a-InGaZnO$_4$, O atom (bonded to 2 Ga and 1 Zn; 3.77 Å from the defect) at interstitial H (charge -1; as a hydroxyl; nearest metals Zn at 2.4 Å, Ga at 2.6 Å, In at 2.6 Å, In at 2.9 Å and Zn at 3.2 Å) by LAK on r2SCAN geometries (remark: such values missed their lab check; a learned potential made the glass; it may ionize in a larger cell; metals trap two of the electrons, and in HSE06 such forms are almost never as stable as charge +1; includes a lasting rearrangement of the glass) => nuclear quadrupole coupling constant C_Q of ¹⁷O 3.03 MHz